Simulation summary

Calculations on Mg3Cd2ZnS6 (P3m1) with MACE-MPA-0+D3(BJ) (machine-learned potential) yield an atomic volume of 22.8 Å³ per atom.
Calculations on Nb4WSe10 (R3m) (under biaxial strain of +1.5% in the (0001) plane) with r2SCAN+rVV10 yield a cell parameter a of 3.483 Å, a cell length c of 95.70 Å, a volumetric mass density of 6.666 g/cc, a mean nearest-neighbour distance of 2.598 Å, a d_min(W–first shell) of 2.570 Å and a maximum first-shell W–neighbour separation r_max of 2.572 Å.
Calculations on Hf4PtPd (P4/mmm) (under biaxial strain of -0.75% in the (001) plane) with MACE-MPA-0 (machine-learned potential) yield an energy relative to the unstrained structure of 0.956 meV/atom and an average in-plane stress (tensile positive) of -1.011 GPa.
With hybrid DFT (HSE06), we obtain for BaCu3O4 (Cmmm) (uniaxial strain ε = +0.75% along [001]) (remark: doubtful) a maximum spin magnetic moment on a single atom of 0.647 Bohr magnetons.
Calculations on TaP (I4_1md) (under biaxial strain of -3% in the (100) plane) with vdW-DF-cx yield an atomic volume of 15.1 Å³ per atom.
Calculations on CsMg3ZnBiAs2 (Pmm2) with TASK yield an electron band mass of 0.37 m_0.
Calculations on Ti5Cu6Al (Immm) ((010) in-plane biaxial strain of +1.6%, no out-of-plane cell relaxation) with DFT (r2SCAN) yield a density of states within about 0.4 eV of the Fermi energy of 0.686 states/eV per atom, a spin polarization around the Fermi energy of 16.38 %, a maximum spin magnetic moment on a single atom of 0.988 Bohr magnetons, an energy relative to the unstrained structure of 6.313 meV/atom and an average in-plane stress (tensile positive) of 4.334 GPa.
Calculations on double perovskite Ba2CuOsO6 (under biaxial strain of -4.5% in the (001) plane) with hybrid DFT (HSE06) (remark: doubtful: the run may have ended in a false, metastable or unconverged electronic or spin state) yield a total magnetic moment per atom of 0.10 μB/atom.
Calculations on Na2BeGeP2 (P3m1) with SCAN yield an enthalpy of formation of -0.46 eV atom⁻¹.
With DFT-LDA, we obtain for CoPd2NiSi4 (Pm) a density of states within about 0.2 eV of the Fermi energy of 0.257 states/eV per atom.
With DFT-LDA, we obtain for Sn2Mo2S3Se5 (P3m1) a theoretical bandgap of 0.00 eV.
With DFT (r2SCAN), we obtain for Hf2Ir2Co2GaAl (P-4m2) (-2.4% biaxial strain in the (001) plane, other dimensions held) (remark: doubtful) a total magnetic moment per atom of 0.25 μB/atom.